1. Sn2In2Sr3 (Immm): r²SCAN ħω_p (intraband, unscreened) 2.40 eV, lowest principal unscreened plasma frequency 1.08 eV, energy of the lowest-lying plasmon 10.91 eV, interband absorption edge 0.54 eV, percentage of solar radiation absorbed by an opaque slab 56 %, visible light transmission (VLT) through a 10 nm film 23 %
2. Mg7In12Sn (R-3): r²SCAN n(Sn 5p) per atom summed over filled states 3.2, occupied Sn 5p band centre relative to EF -2.92 eV
3. KCeCu2Cl8 (P-1): HSE calculated Eg 0.80 eV
4. LaCe2Pd4Ge2Si2 (Immm): r²SCAN n(Ge 4p) per atom summed over filled states 2.9, occupied Ge 4p band centre relative to EF -2.36 eV, n(Si 3p) per atom summed over filled states 2.8, occupied Si 3p band centre relative to EF -3.28 eV